{"formula": "YAl", "sg": "Pm-3m", "xc": "r²SCAN", "shear modulus of elasticity [GPa]": 38, "tensile modulus [GPa]": 96}
{"formula": "AgIrS2", "sg": "P21/m", "xc": "HSE06 with spin-orbit coupling where it matters, averaged at 300 K, over all directions", "HSE06 mean hole effective mass m_h* [m_e]": 0.92}
{"formula": "TaV3C (001)", "sg": "Pnma", "xc": "GGA-PBEsol", "surface energy [J m-2]": 3.15}
{"formula": "Hg2CdTeSe2", "sg": "Cmc21", "xc": "r²SCAN+rVV10", "ρ [g/cm3]": 7.20, "energy relative to the most stable decomposition products [meV per atom]": 44, "cohesive energy (E_coh) [eV per atom]": 2.11}
{"formula": "Li7VAs4", "sg": "C2/c", "xc": "r²SCAN", "static permittivity ε_s in the screened Coulomb potential of a point charge": 13.1}
{"formula": "Ag2In2Te3Se", "sg": "C2", "xc": "r²SCAN+rVV10", "shear modulus of elasticity [GPa]": 13, "tensile modulus [GPa]": 37}
{"formula": "La4Mg3Ni2", "sg": "P2/m", "xc": "r²SCAN+rVV10", "shear modulus of elasticity [GPa]": 14, "tensile modulus [GPa]": 38}
{"formula": "marcasite-type ruthenium ditelluride", "sg": "Pnnm", "xc": "r²SCAN", "ρ [g/cm3]": 8.53, "energy relative to the most stable decomposition products [meV per atom]": -398, "cohesive energy (E_coh) [eV per atom]": 4.01, "observed": "RuTe2 (pyrite, Pa-3): density 9.066 g/cm³"}
{"formula": "Y8Sc7SbO24", "sg": "P1", "case": "nonmagnetic calculation", "xc": "r²SCAN0", "cell volume per atom [Å3/atom]": 12.4}
{"formula": "LuNiP (10-14)", "sg": "P63/mmc", "case": "nonmagnetic calculation", "xc": "r²SCAN", "surface energy [J m-2]": 1.55}
{"formula": "Cu2SnSe2S", "sg": "Cc", "case": "(001) surface", "xc": "r²SCAN+rVV10", "surface energy [J m-2]": 0.44}
{"formula": "sodium indium tungstate", "sg": "P2/c", "xc": "r²SCAN+rVV10, averaged at 300 K", "average hole effective mass [m_e]": 4.19}
{"formula": "monoclinic hafnium oxide", "case": "V_O^{0} center, μ_O at the O-rich limit", "xc": "r²SCAN", "defect formation enthalpy ΔH_f [eV]": 6.77}
{"formula": "YScSe3", "sg": "Cmcm", "xc": "r²SCAN", "shear modulus of elasticity [GPa]": 31, "tensile modulus [GPa]": 82}
{"formula": "Al2AsP", "sg": "P-4m2", "xc": "HSE", "computed band gap E_g [eV]": 1.91}
{"formula": "Sc3Fe4Ge4 (001)", "sg": "Immm", "xc": "BEEF-vdW, on RPBE's structures", "energy of adsorption E_ad of hydrogen at the BEEF-vdW level [eV]": -0.79, "energy of adsorption E_ad of nitrogen at the BEEF-vdW level [eV]": -1.51, "BEEF-vdW adsorption energy difference (H minus N) [eV]": 0.72}